formula, space group, system, theory, result
D022 TaNi3, I4/mmm, -1.2% biaxial strain in the (001) plane, LDA+SOC, D(E) averaged from about 0.2 eV below to about 0.2 eV above E_F 0.365 states/eV per atom; average Fermi velocity 4.405 10⁵ m/s
InCu4Ca, F-43m, +1.5% [001] uniaxial strain, WC, D(E) averaged from about 0.2 eV below to about 0.2 eV above E_F 0.484 states/eV per atom
rock-salt InN, Fm-3m, "-2.4% biaxial strain in the (110) plane, other dimensions held", optB88-vdW, D(E) averaged from about 0.2 eV below to about 0.2 eV above E_F 0.028 states/eV per atom; strain energy E_s 19.24 meV per atom; average in-plane stress (tensile positive) -10.31 GPa
Zr3Ge, Pm-3m, on the lattice of Ti3Ge, r2SCAN meta-GGA, D(E) averaged from about 0.2 eV below to about 0.2 eV above E_F 0.895 states/eV per atom; average Fermi velocity 4.650 10⁵ m/s; direction-averaged ω_p 6.265 eV; ⟨ρλ⟩ (orientational average) 6.597 10⁻¹⁶ Ω m²
GaHfCo2, P4/mmm, -, r2SCAN meta-GGA, D(E) averaged from about 0.2 eV below to about 0.2 eV above E_F 0.599 states/eV per atom; average Fermi velocity 3.277 10⁵ m/s
BiIn2Au2Sb, R3m, -, SCAN, D(E) averaged from about 0.2 eV below to about 0.2 eV above E_F 0.380 states/eV per atom
Ag2MgSr, R-3m, -, r2SCAN+SOC, D(E) averaged from about 0.2 eV below to about 0.2 eV above E_F 0.455 states/eV per atom; average Fermi velocity 7.693 10⁵ m/s
MoAg2Cu, I4/mmm, on the lattice of MoRh2Cu, DFT-LDA, D(E) averaged from about 0.2 eV below to about 0.2 eV above E_F 0.851 states/eV per atom; average Fermi velocity 2.520 10⁵ m/s
rock-salt scandium monosulphide, -, -2.25% [001] uniaxial strain, HSE06 hybrid DFT, D(E) averaged from about 0.2 eV below to about 0.2 eV above E_F 0.402 states/eV per atom; average Fermi velocity 9.377 10⁵ m/s; strain energy E_s 7.341 meV per atom; stress along the uniaxial loading direction (positive for tension) -6.293 GPa
AlAg2Co3, C2/m, -, GGA-PBEsol, D(E) averaged from about 0.2 eV below to about 0.2 eV above E_F 0.852 states/eV per atom; spin polarization near E_F -58.99 %; Voigt–Reuss–Hill shear modulus 53.42 GPa; Young's modulus (Voigt–Reuss–Hill average) 143.8 GPa; largest local magnetic moment (spin contribution) 1.746 Bohr magnetons; Poisson's ratio from the Hill-averaged bulk and shear moduli 0.346
Mo2Hf2C3N, Pmmm, -, r2SCAN+SOC, D(E) averaged from about 0.2 eV below to about 0.2 eV above E_F 0.282 states/eV per atom
Ni2RhSc3, P4/mmm, -, GGA-PBEsol, D(E) averaged from about 0.2 eV below to about 0.2 eV above E_F 0.578 states/eV per atom; direction-averaged ω_p 5.389 eV; in-plane Drude plasma frequency 5.102 eV; Drude ħω_p (c-axis component) 5.920 eV; ⟨ρλ⟩ (orientational average) 9.679 10⁻¹⁶ Ω m²; ρ_0λ within the basal plane 10.27 10⁻¹⁶ Ω m²
CdAu2Al, P4/mmm, -, r2SCAN+SOC, D(E) averaged from about 0.2 eV below to about 0.2 eV above E_F 0.238 states/eV per atom; average Fermi velocity 11.68 10⁵ m/s
CuTiZr2, P4/mmm, -, r2SCAN meta-GGA, D(E) averaged from about 0.2 eV below to about 0.2 eV above E_F 0.753 states/eV per atom; average Fermi velocity 2.968 10⁵ m/s; direction-averaged ω_p 3.409 eV; in-plane Drude plasma frequency 3.696 eV; Drude ħω_p (c-axis component) 2.748 eV; ⟨ρλ⟩ (orientational average) 16.54 10⁻¹⁶ Ω m²
Nb2P3, P-6m2, -, GGA-PBEsol, D(E) averaged from about 0.2 eV below to about 0.2 eV above E_F 0.529 states/eV per atom; Voigt–Reuss–Hill shear modulus 83.51 GPa; Young's modulus (Voigt–Reuss–Hill average) 212.7 GPa; C11 206.5 GPa; C12 78.85 GPa; C13 132.9 GPa
Sn2Ni2ScLa, P-3m1, at 3 GPa, GGA-PBEsol, D(E) averaged from about 0.2 eV below to about 0.2 eV above E_F 0.474 states/eV per atom
InEu3O, Pm-3m, -, r2SCAN meta-GGA, D(E) averaged from about 0.2 eV below to about 0.2 eV above E_F 2.484 states/eV per atom; spin polarization near E_F 61.33 %; largest local magnetic moment (spin contribution) 6.759 Bohr magnetons
Cu3InC, Pm-3m, on the lattice of Ni3InC, r2SCAN meta-GGA, D(E) averaged from about 0.2 eV below to about 0.2 eV above E_F 0.264 states/eV per atom
Sn4Ni3, C2/m, at 15 GPa, DFT-LDA, D(E) averaged from about 0.2 eV below to about 0.2 eV above E_F 0.347 states/eV per atom
FeCo3Ni2, P2/m, -, DFT-LDA, D(E) averaged from about 0.2 eV below to about 0.2 eV above E_F 1.140 states/eV per atom; spin polarization near E_F -62.55 %; largest local magnetic moment (spin contribution) 2.397 Bohr magnetons
TiIrAgAl6, P4mm, -, HISS, D(E) averaged from about 0.2 eV below to about 0.2 eV above E_F 0.298 states/eV per atom
AgNi2Co3, P4/mmm, -, PBEsol+SOC, D(E) averaged from about 0.2 eV below to about 0.2 eV above E_F 1.303 states/eV per atom; largest local magnetic moment (spin contribution) 1.748 Bohr magnetons; largest orbital moment magnitude on any atom 0.100 Bohr magnetons
CoNiGa2, P4/mmm, -, rSCAN, D(E) averaged from about 0.2 eV below to about 0.2 eV above E_F 0.275 states/eV per atom; average Fermi velocity 7.613 10⁵ m/s; spin polarization near E_F 19.76 %; largest local magnetic moment (spin contribution) 1.049 Bohr magnetons
InAgAuPd, I-4m2, -, r2SCAN+SOC, D(E) averaged from about 0.2 eV below to about 0.2 eV above E_F 0.359 states/eV per atom; average Fermi velocity 9.996 10⁵ m/s